When PdNi$_{3}$Ti$_{3}$As$_{4}$ (Pm, monoclinic) is calculated with r2SCAN meta-GGA, the mean atomic volume is 15 A^3/atom. When PdLa$_{4}$Se$_{2}$S (P2/m, monoclinic) is calculated with r2SCAN+rVV10, the ⟨q$_{Bader}$⟩(La) is 1.55 e, the ⟨q$_{Bader}$⟩(Pd) is -1.73 e, the ⟨q$_{Bader}$⟩(Se) is -1.46 e and the ⟨q$_{Bader}$⟩(S) is -1.55 e. When U$_{4}$CeCN$_{4}$ (R$\bar{3}$m, rhombohedral) is calculated with r2SCAN meta-GGA, the U–N nearest-neighbor distance is 2.42 Å, the U–C nearest-neighbor distance is 2.49 Å and the Ce–N nearest-neighbor distance is 2.55 Å. We ran r2SCAN meta-GGA on Y$_{6}$P$_{5}$Se (C2/m, monoclinic) and found that its ħω_p is 3.39 eV, its root-mean-square Fermi velocity is 7.91 ×10⁵ m/s, its electrical resistivity times electron MFP is 34.3 ×10⁻¹⁶ Ω m², its minimum unscreened plasma frequency is 3.26 eV, its plasma frequency along the direction where it is highest is 3.49 eV and its resistivity × MFP along the best axis is 31.8 ×10⁻¹⁶ Ω m². When C$_{5}$H$_{4}$Br$_{2}$S$_{4}$ (P2$_{1}$/c, monoclinic) is calculated with HSE06 hybrid DFT, the calculated band-gap energy is 3.1 eV. We ran HSE06 hybrid DFT on LiCs$_{2}$H$_{3}$ (Cmcm, orthorhombic) and found that its calculated band-gap energy is 4.0 eV. We ran r2SCAN meta-GGA on AlRhZr$_{4}$ (I422, tetragonal) and found that its Zr 4d projected DOS at the Fermi level (states/eV per Zr atom) is 0.90, its Rh 4d projected DOS at the Fermi level (states/eV per Rh atom) is 0.32 and its Al 3p projected DOS at the Fermi level (states/eV per Al atom) is 0.29. We ran r2SCAN meta-GGA on BaGe5 (Imma) and found that its V$_{zz}$(Ba) is -5.76 ×10²¹ V/m², its EFG asymmetry parameter η at the Ba site is 0.53, its modulus of the barium nuclear quadrupole coupling e²Qq/h is 32.9 MHz and its highest nuclear quadrupole resonance frequency of barium is 17.2 MHz. When BiPd$_{5}$ (Cmme, orthorhombic) is calculated with r2SCAN meta-GGA, the V$_{zz}$(Bi) is -5.09 ×10²¹ V/m², the EFG asymmetry parameter η at the Bi site is 0.54, the modulus of the bismuth nuclear quadrupole coupling e²Qq/h is 52.0 MHz and the highest nuclear quadrupole resonance frequency of bismuth is 8.45 MHz. When V$_{2}$SrTeO$_{8}$ (C2/m, monoclinic) is calculated with r2SCAN meta-GGA, the electron band mass is 1.20 m_0. We ran r2SCAN meta-GGA on TaPd12Au3 (P4/mmm) and found that its ρλ along the worst axis is 19.2 ×10⁻¹⁶ Ω m² and its spin polarization of the current is 3 %. We ran r2SCAN+rVV10 on C$_{4}$H$_{8}$CdO$_{6}$ (P2$_{1}$/c, monoclinic) and found that its number of 4d electrons per cadmium atom in filled states is 10, its normalized first moment of the occupied Cd 4d projected density of states about the VBM is -5.76 eV, its number of 1s electrons per hydrogen atom in filled states is 0.5, its normalized first moment of the occupied H 1s projected density of states about the VBM is -5.45 eV, its number of 2p electrons per carbon atom in filled states is 2.5 and its normalized first moment of the occupied C 2p projected density of states about the VBM is -4.87 eV.